DFT results

compound & symmetry & case & theory & remark & electron effective mass [electron masses] \\
\hline
tungsten diselenide (WSe$_2$) & P$\bar{6}$m2 & at p = 2 GPa & GFN1-xTB (tight binding) & - & 0.53 \\
ZnMg$_2$CdS$_4$ & P3m1 & - & HSE03 & - & 0.23 \\
C$_{10}$H$_3$Br$_2$Cl$_2$IN$_2$ & P1 & - & rVV10 & doubtful & 5.42 \\
HgPbCs$_2$Cl$_6$ & Fm$\bar{3}$m & uniaxial [111] strain of -2.4% & r2SCAN & doubtful & 0.29 \\
SnGeSe$_2$ & Pmn2$_1$ & uniaxial [100] strain of +0.5% & r2SCAN & doubtful & 0.32 \\
SnMg$_2$Se$_4$ & I$\bar{4}$2m & - & WC & - & 0.22 \\
InK$_2$CsBr$_4$ & I4/mmm & at p = 1 GPa & HSE06 & - & 0.47 \\
Y$_6$O$_6$TeS$_2$ & P$\bar{3}$1m & using the Sm$_6$O$_6$TeS$_2$ cell parameters & PBEsol & - & 0.51 \\
In$_2$Sr$_3$O$_6$ & I4/mmm & - & LAK & - & 0.35 \\
Sn$_2$CaS$_3$ & P$\bar{3}$m1 & - & r²SCAN+SOC & - & 0.23 \\
BaSrNb4O12 & P2/m & - & r2SCAN & - & 0.87 \\
PSe$_2$ & C2 & - & rMS-RPBEl & - & 1.12 \\
CCl$_3$F$_3$Ge & C2/m & - & rVV10 & doubtful & 2.03 \\
IrMgKCl$_6$ & P312 & - & LDA+SOC & - & 3.86 \\
PbAg2C2O6 & P-3 & - & mBEEF & - & 1.23 \\
Cs2GeCl3Br & I4mm & on the lattice of Cs2SnCl3Br & PBEsol & - & 0.32 \\